Relaxed structures from a DFT study of TiAl (P4/mmm); L10 structure, in shear on (111) along [1-10]

They can include metastable forms, forms that only their symmetry keeps from distorting, and reference structures, such as a clean host or a free molecule. Many lattices were held, and may come from another functional.

The crystal (TiAl), relaxed in r2SCAN with its shear strain held at 1.4% and its other strains free:
{"group": "P-1", "cell": {"a": 2.81, "b": 2.811, "c": 4.063, "alpha": 89.99, "beta": 89.77, "gamma": 89.18}, "sites": [["Al", "1h", 0.5, 0.5, 0.5], ["Ti", "1a", 0, 0, 0]]}

The crystal (TiAl), relaxed in r2SCAN with its shear strain held at 3.5% and its other strains free:
{"group": "P-1", "cell": {"a": 2.807, "b": 2.81, "c": 4.073, "alpha": 89.95, "beta": 89.46, "gamma": 87.94}, "sites": [["Al", "1h", 0.5, 0.5, 0.5], ["Ti", "1a", 0, 0, 0]]}

The crystal (TiAl), relaxed in r2SCAN with its shear strain held at 7% and its other strains free:
{"group": "P-1", "cell": {"a": 2.797, "b": 2.806, "c": 4.101, "alpha": 89.78, "beta": 88.97, "gamma": 85.83}, "sites": [["Al", "1h", 0.5, 0.5, 0.5], ["Ti", "1a", 0, 0, 0]]}

The crystal (TiAl), relaxed in r2SCAN with its shear strain held at 10.5% and its other strains free:
{"group": "P-1", "cell": {"a": 2.786, "b": 2.805, "c": 4.136, "alpha": 89.51, "beta": 88.44, "gamma": 83.76}, "sites": [["Al", "1h", 0.5, 0.5, 0.5], ["Ti", "1a", 0, 0, 0]]}

The crystal (TiAl), relaxed in r2SCAN with its shear strain held at 14% and its other strains free:
{"group": "P-1", "cell": {"a": 2.773, "b": 2.807, "c": 4.179, "alpha": 89.1, "beta": 87.84, "gamma": 81.74}, "sites": [["Al", "1h", 0.5, 0.5, 0.5], ["Ti", "1a", 0, 0, 0]]}

The crystal (TiAl), relaxed in r2SCAN with its shear strain held at 17.5% and its other strains free:
{"group": "P-1", "cell": {"a": 2.76, "b": 2.808, "c": 4.229, "alpha": 88.61, "beta": 87.26, "gamma": 79.71}, "sites": [["Al", "1h", 0.5, 0.5, 0.5], ["Ti", "1a", 0, 0, 0]]}

The crystal (TiAl), relaxed in r2SCAN with its shear strain held at 24.5% and its other strains free:
{"group": "P-1", "cell": {"a": 2.738, "b": 2.803, "c": 4.363, "alpha": 87.48, "beta": 86.31, "gamma": 75.47}, "sites": [["Al", "1h", 0.5, 0.5, 0.5], ["Ti", "1a", 0, 0, 0]]}

The crystal (TiAl), relaxed in r2SCAN with its shear strain held at 22.75% and its other strains free:
{"group": "P-1", "cell": {"a": 2.742, "b": 2.808, "c": 4.323, "alpha": 87.75, "beta": 86.47, "gamma": 76.61}, "sites": [["Al", "1h", 0.5, 0.5, 0.5], ["Ti", "1a", 0, 0, 0]]}

The crystal (TiAl), relaxed in r2SCAN with its shear strain held at 21% and its other strains free:
{"group": "P-1", "cell": {"a": 2.748, "b": 2.808, "c": 4.289, "alpha": 88.06, "beta": 86.73, "gamma": 77.65}, "sites": [["Al", "1h", 0.5, 0.5, 0.5], ["Ti", "1a", 0, 0, 0]]}

The crystal (TiAl), relaxed in PBEsol with its shear strain held at 1.4% and its other strains free:
{"group": "P-1", "cell": {"a": 2.796, "b": 2.796, "c": 4.042, "alpha": 90.0, "beta": 89.81, "gamma": 89.16}, "sites": [["Al", "1h", 0.5, 0.5, 0.5], ["Ti", "1a", 0, 0, 0]]}

The crystal (TiAl), relaxed in PBEsol with its shear strain held at 3.5% and its other strains free:
{"group": "P-1", "cell": {"a": 2.791, "b": 2.793, "c": 4.055, "alpha": 89.96, "beta": 89.55, "gamma": 87.87}, "sites": [["Al", "1h", 0.5, 0.5, 0.5], ["Ti", "1a", 0, 0, 0]]}

The crystal (TiAl), relaxed in PBEsol with its shear strain held at 7% and its other strains free:
{"group": "P-1", "cell": {"a": 2.782, "b": 2.79, "c": 4.082, "alpha": 89.8, "beta": 89.06, "gamma": 85.76}, "sites": [["Al", "1h", 0.5, 0.5, 0.5], ["Ti", "1a", 0, 0, 0]]}

The crystal (TiAl), relaxed in PBEsol with its shear strain held at 10.5% and its other strains free:
{"group": "P-1", "cell": {"a": 2.771, "b": 2.79, "c": 4.117, "alpha": 89.52, "beta": 88.53, "gamma": 83.69}, "sites": [["Al", "1h", 0.5, 0.5, 0.5], ["Ti", "1a", 0, 0, 0]]}

The crystal (TiAl), relaxed in PBEsol with its shear strain held at 14% and its other strains free:
{"group": "P-1", "cell": {"a": 2.758, "b": 2.792, "c": 4.16, "alpha": 89.13, "beta": 87.95, "gamma": 81.66}, "sites": [["Al", "1h", 0.5, 0.5, 0.5], ["Ti", "1a", 0, 0, 0]]}

The crystal (TiAl), relaxed in PBEsol with its shear strain held at 17.5% and its other strains free:
{"group": "P-1", "cell": {"a": 2.745, "b": 2.794, "c": 4.211, "alpha": 88.63, "beta": 87.38, "gamma": 79.63}, "sites": [["Al", "1h", 0.5, 0.5, 0.5], ["Ti", "1a", 0, 0, 0]]}

The crystal (TiAl), relaxed in PBEsol with its shear strain held at 24.5% and its other strains free:
{"group": "P-1", "cell": {"a": 2.723, "b": 2.786, "c": 4.352, "alpha": 87.54, "beta": 86.46, "gamma": 75.35}, "sites": [["Al", "1h", 0.5, 0.5, 0.5], ["Ti", "1a", 0, 0, 0]]}

The crystal (TiAl), relaxed in PBEsol with its shear strain held at 22.75% and its other strains free:
{"group": "P-1", "cell": {"a": 2.727, "b": 2.79, "c": 4.311, "alpha": 87.82, "beta": 86.63, "gamma": 76.48}, "sites": [["Al", "1h", 0.5, 0.5, 0.5], ["Ti", "1a", 0, 0, 0]]}

The crystal (TiAl), relaxed in PBEsol with its shear strain held at 21% and its other strains free:
{"group": "P-1", "cell": {"a": 2.733, "b": 2.792, "c": 4.274, "alpha": 88.1, "beta": 86.86, "gamma": 77.55}, "sites": [["Al", "1h", 0.5, 0.5, 0.5], ["Ti", "1a", 0, 0, 0]]}

The crystal (TiAl), relaxed in RPBE with its shear strain held at 1.4% and its other strains free:
{"group": "P-1", "cell": {"a": 2.845, "b": 2.845, "c": 4.105, "alpha": 89.98, "beta": 89.79, "gamma": 89.17}, "sites": [["Al", "1h", 0.5, 0.5, 0.5], ["Ti", "1a", 0, 0, 0]]}

The crystal (TiAl), relaxed in RPBE with its shear strain held at 3.5% and its other strains free:
{"group": "P-1", "cell": {"a": 2.841, "b": 2.843, "c": 4.116, "alpha": 89.94, "beta": 89.47, "gamma": 87.93}, "sites": [["Al", "1h", 0.5, 0.5, 0.5], ["Ti", "1a", 0, 0, 0]]}

The crystal (TiAl), relaxed in RPBE with its shear strain held at 7% and its other strains free:
{"group": "P-1", "cell": {"a": 2.831, "b": 2.84, "c": 4.145, "alpha": 89.76, "beta": 88.97, "gamma": 85.83}, "sites": [["Al", "1h", 0.5, 0.5, 0.5], ["Ti", "1a", 0, 0, 0]]}

The crystal (TiAl), relaxed in RPBE with its shear strain held at 10.5% and its other strains free:
{"group": "P-1", "cell": {"a": 2.821, "b": 2.84, "c": 4.179, "alpha": 89.49, "beta": 88.43, "gamma": 83.77}, "sites": [["Al", "1h", 0.5, 0.5, 0.5], ["Ti", "1a", 0, 0, 0]]}

The crystal (TiAl), relaxed in RPBE with its shear strain held at 14% and its other strains free:
{"group": "P-1", "cell": {"a": 2.809, "b": 2.843, "c": 4.22, "alpha": 89.06, "beta": 87.81, "gamma": 81.77}, "sites": [["Al", "1h", 0.5, 0.5, 0.5], ["Ti", "1a", 0, 0, 0]]}

The crystal (TiAl), relaxed in RPBE with its shear strain held at 17.5% and its other strains free:
{"group": "P-1", "cell": {"a": 2.796, "b": 2.845, "c": 4.27, "alpha": 88.53, "beta": 87.21, "gamma": 79.76}, "sites": [["Al", "1h", 0.5, 0.5, 0.5], ["Ti", "1a", 0, 0, 0]]}

The crystal (TiAl), relaxed in RPBE with its shear strain held at 24.5% and its other strains free:
{"group": "P-1", "cell": {"a": 2.779, "b": 2.841, "c": 4.4, "alpha": 87.31, "beta": 86.18, "gamma": 75.58}, "sites": [["Al", "1h", 0.5, 0.5, 0.5], ["Ti", "1a", 0, 0, 0]]}

The crystal (TiAl), relaxed in RPBE with its shear strain held at 22.75% and its other strains free:
{"group": "P-1", "cell": {"a": 2.781, "b": 2.845, "c": 4.362, "alpha": 87.61, "beta": 86.36, "gamma": 76.7}, "sites": [["Al", "1h", 0.5, 0.5, 0.5], ["Ti", "1a", 0, 0, 0]]}

The crystal (TiAl), relaxed in RPBE with its shear strain held at 21% and its other strains free:
{"group": "P-1", "cell": {"a": 2.786, "b": 2.845, "c": 4.329, "alpha": 87.94, "beta": 86.64, "gamma": 77.72}, "sites": [["Al", "1h", 0.5, 0.5, 0.5], ["Ti", "1a", 0, 0, 0]]}
